Computed values

Formula	Space group	System	Method	Remark	Result
a-Al<sub>2</sub>O<sub>3</sub> with an OH site density of 7.2 sites/nm²	-	reaction [C5H7O2]* + Mo(PhEt)2 → [C5H7O2]Mo(PhEt)* + PhEt (Mo(PhEt)2 = bis(ethylbenzene)molybdenum) at a full inhibitor layer of acetylacetone (enol) (bound by Hacac + OH* → C5H7O2* + H2O; 3.6 per nm²), less one molecule per cell,, A = 1.11 nm² per cell	HSE06-D3(BJ)//r2SCAN+rVV10	not checked against measurements; one patch of a glass that a learned potential made; the slab has a lower form	reaction energy to the adsorbed products, relative to the separated reactants 0.69 eV; overall energy change of reaction from isolated reactants to isolated products 1.30 eV
the reaction Ti(N(CH3)2)2(NH3)* → Ti(HN(CH3)2)(N(CH3)2)(NH2)* on N/Ti-terminated TiN(100)	-	-	rev-vdW-DF2	this method missed its lab check	activation energy (E<sub>a</sub>) relative to the adsorbed reactant state 0.94 eV
CHCCHCCH adsorbed on Al/Co-terminated CoAl(110)	-	-	r2SCAN+rVV10//rev-vdW-DF2	the same calculation in rev-vdW-DF2 missed its lab check; the slab's lower magnetic state isn't used	formation energy with CH<sub>4</sub>(g) and H<sub>2</sub>(g) as reference states 5.67 eV
4H-silicon carbide	#186	nearest-neighbor P<sub>Si</sub>–C<sub>i</sub> pair, 4H polytype, charge 0, Cs symmetry, atom: the defect's P, with 4 C as neighbours	r2SCAN	-	on-site force constant along the stiffest axis (all other atoms fixed) 46.3 eV/Å²; on-site IFC (intermediate axis, other atoms fixed) 28.9 eV/Å²; on-site force constant along the softest direction (all other atoms fixed) 28.3 eV/Å²
adsorbed Al atom on Mo(321)	-	-	RPBE//rev-vdW-DF2	the same calculation in rev-vdW-DF2 missed its lab check	formation energy relative to Al(s) -1.10 eV
the Σ3 (11-1)/(-1-15)[1-10] asymmetric tilt grain boundary in L12 Al3Sc	-	-	RPBE	not checked against measurements	γ<sub>GB</sub> 0.710 J m-2
gas-phase reaction Ti(NH2)4 → Ti(NH2)3 + NH2	-	-	a collision-limit estimate on ωB97M-V//PBE0-D3(BJ)	not checked against measurements	upper bound on log10(k∞/s⁻¹) at 200 °C -19.6; upper bound on log10(k∞/s⁻¹) at 300 °C -13.0; upper bound on log10(k∞/s⁻¹) at 400 °C -8.4
bixbyite In2O3	Ia-3	interstitial O, charge -2	r2SCAN	such values missed their lab check	defect-induced change in the 1s binding energy of one oxygen atom 0.0 Å from the center of the defect (initial-state model, relative to the perfect crystal) -2.24 eV; O 1s BE(defective) − BE(pristine), initial state only, 3-atom mean for the lower-valued of 2 kinds of site at 2.6 Å from the defect centre -1.30 eV; oxygen 1s initial-state chemical shift in binding energy, referenced to the perfect lattice and averaged over the 3 atoms in the higher-valued of 2 distinct sets lying 2.6 Å from the centre of the defect -1.04 eV; initial-state chemical shift of the O 1s binding energy with respect to the defect-free host, averaged over 3 atoms located 3.5 Å from the center of the defect -0.66 eV; defect-induced change in the 1s binding energy of one oxygen atom 3.9 Å from the center of the defect (initial-state model, relative to the perfect crystal) -0.69 eV
bare W(110)	-	dicarbonyl(methylcyclopentadienyl)(nitrosyl)molybdenum adsorbed on a full inhibitor layer of aniline (bound by aniline → C6H6N* + ½ H2; 2.0 per nm²), less one molecule per cell,, 1.48 nm² cell	transition-state theory on rev-vdW-DF2//r2SCAN+rVV10	not checked against measurements; the adsorbed molecule has taken so much charge that it has all but reacted; with estimated vibrations	Arrhenius activation energy of molecular desorption at 250 °C 5.60 eV; log10 of the first-order rate constant for molecular desorption in s⁻¹ at 150 °C -44.6; log10 of the first-order rate constant for molecular desorption in s⁻¹ at 250 °C -31.8; log10 of the first-order rate constant for molecular desorption in s⁻¹ at 350 °C -23.2
amorphous-phase AlF<sub>3</sub>	-	reaction Al(CH3)2* + F* + Al(CH3)3(g) → Al(CH3)3* + AlF(CH3)2(g) at a top Al atom (originally bonded to 5 F), surface area of 1.39 nm² per cell	r2SCAN+rVV10	not checked against measurements; a state may be metastable; one site of one small amorphous model	ΔE<sub>uptake</sub> of the ligand 0.84 eV
gas-phase fragmentation of precursor ion Ni(CO)<sub>2</sub>⁺ to product ion Ni(CO)⁺ and neutral CO	-	-	ωB97M-V//ωB97X-D3(BJ)	not checked against measurements; unsure, as CCSD(T) disagrees; the double hybrid and the other functionals disagree	dissociation energy (T = 0 K) 1.59 eV
fluorinated m-HfO<sub>2</sub>(-111) with 18.3 F/nm²	-	ligand transfer F* + SOCl2 → Cl* + SOFCl, which hands Cl to a top Hf atom (originally bonded to 5 F and 3 O), surface area of 1.31 nm² per cell	HSE06-D3(BJ)//r2SCAN+rVV10	not checked against measurements; other bonds change too; the starting site has a lower form; the surface is metastable, as it has a lower form	ΔE<sub>r</sub> from isolated reactants to desorbed products 0.26 eV; reaction energy from the separated reactants to the adsorbed products, before desorption 0.04 eV; ΔE<sub>des</sub> of the gaseous product 0.22 eV
CsCl-type IrAl	-	-	rev-vdW-DF2	-	volume 14 Å³/atom
hydroxylated rutile SnO2(110), with 4.7 terminal OH and 4.7 bridging OH per nm²	-	reaction O-H* + SiMe3(NMe2) → O-SiMe3* + HNMe2 (SiMe3(NMe2) = (dimethylamino)trimethylsilane), 1.29 nm² periodic slab, gas held at 10 Pa	transition-state theory on optB88-vdW//r2SCAN+rVV10	r2SCAN+rVV10 missed its lab check on sticking probabilities; a lower path may exist; a lower, reacted state exists; sensitive to the slab's thickness	log10 of the net rate per site in s⁻¹ at 150 °C, for this reaction in the absence of competing ones -1.8; log10 of the net rate per site in s⁻¹ at 250 °C, for this reaction in the absence of competing ones -1.9; log10 of the net rate per site in s⁻¹ at 350 °C, for this reaction in the absence of competing ones -2.0; log10 of the net rate per site in s⁻¹ at 450 °C, for this reaction in the absence of competing ones -2.0
the gas-phase reaction TeMe(iBu) → TeMe + iBu	-	-	a collision-limit estimate on PBE0-D3(BJ)	not checked against measurements; spin-orbit coupling is treated only roughly	upper bound on log10(k∞/s⁻¹) at 200 °C -4.2; upper bound on log10(k∞/s⁻¹) at 300 °C -0.1; upper bound on log10(k∞/s⁻¹) at 400 °C 2.7
reactant complex of the gas-phase reaction HN(CH3)2 + Si(OH)(OSiH3)3 → H2O + Si(OSiH3)3(N(CH3)2)	-	singlet; second reactant: a molecular model of a lone silanol; surface modeled: silica	PW6B95-D3(BJ)//ωB97X-D3(BJ)	not checked against measurements	ΔH(298 K) relative to separated reactants -29.8 kJ/mol
gas-phase electron-impact dissociative ionization e + In(O<sub>2</sub>CH)<sub>2</sub> → In(O<sub>2</sub>CH)⁺ + O<sub>2</sub>CH + 2e	-	-	CCSD(T)//ωB97X-D3(BJ)	not checked against measurements	thermodynamic threshold energy at 0 K 11.43 eV
gaseous Co(tBu-dad)	-	name: (1,4-di-tert-butyl-1,4-diazabutadiene)cobalt	ωB97X-D3(BJ)	a ground state's spin is unsure	zero-point energy E<sub>ZP</sub> 7.866 eV
extra cobalt atom in a borosilicate glass with four B to 15 Si atoms	-	for q = -1, averaged over cells with only the lowest-energy site of each counted	r2SCAN	the glass is a bond-switching model	Bader effective charge of Co, positive for electron loss 0.42 e; total magnetization 2 μB
Ca_ad on the Al-terminated (112) surface of Al<sub>4</sub>Ca (I4/mmm)	-	bulk-terminated, minimum-surface-energy termination	RPBE + transition-state theory with r2SCAN vibrations	the same calculation in r2SCAN missed its lab check on pure metals' adatoms	log10 D of the defect itself, not weighted by its concentration, in cm²/s at 300 °C across [-110] -11.1; log10 surface mass diffusivity δD [cm³/s], stoichiometric crystal, across [-110], 100 °C -36.5; log10 surface mass diffusivity δD [cm³/s], stoichiometric crystal, across [-110], 300 °C -26.2; log10 surface mass diffusivity δD [cm³/s], stoichiometric crystal, across [-110], 400 °C -23.3
β-Si3N4	P63/m	interstitial O, in its lowest form at each charge	DD-r2SCAN	not checked against measurements	relaxation volume ΔV<sub>rel</sub> of the +1 charge state, Fermi energy at the valence band edge 10.3 Å³; trace of the relaxation volume tensor for q = +1, E<sub>F</sub> at the CBM 12.6 Å³
Si<sub>32</sub>P<sub>4</sub>O<sub>74</sub> supercell representing PSG with Si/P = 8	-	one H2O molecule, energetically preferred site in one glass model, centered 2.16 Å from the nearest atom of the unperturbed network, closest approach H–O at 1.70 Å	r2SCAN on r2SCAN+rVV10 geometries	not checked against measurements; the glass is a bond-switching model	incorporation energy relative to the isolated gas species (negative if bound) -0.38 eV
V_O in a stack of (010) m-HfO<sub>2</sub> between Mo(110) electrodes	-	in m-HfO<sub>2</sub>, 4.5 Å from the outermost atomic plane of the electrode at interface 2, coordinated by 3 Hf, 9.4×10¹³ cm⁻²	LAK	one site in one model; not checked against measurements	defect formation energy at the electrode Fermi level, referenced to O<sub>2</sub> molecules 6.25 eV; O scavenging energy, site to electrode interstitial (negative if favorable) 5.64 eV; reaction energy for moving this site's oxygen atom to the nearer interface (negative = exothermic) 1.32 eV
gas-phase ion-pair formation e⁻ + Ir(MeCp)(chd) → Ir(chd)⁺ + MeCp⁻ + e⁻	-	chd: 1,3-cyclohexadiene	PBE0-D3(BJ)//ωB97X-D3(BJ)	not checked against measurements	thermodynamic threshold energy at 0 K 9.91 eV